{"formula": "intermetallic CaNi₄Sn₆(001) surface", "sg": "I4̄2m, no. 121", "case": "9.4 Å thin film", "xc": "GAM", "work function φ [eV]": 4.31}